DFT results

[MACE-MPA-0+D3(BJ) (machine-learned potential)] alpha-Ga2O3 [R-3c, No. 167]: formation energy = -2.08 eV per atom; vs lab value: Ga2O3 (C2/m): formation enthalpy = -1080 kJ/mol (298 K)
[GGA-PBEsol] PtIrGeSi [Pmn21, No. 31] (remark: doubtful: it includes the strain energy of another functional's geometry): formation energy = -0.60 eV per atom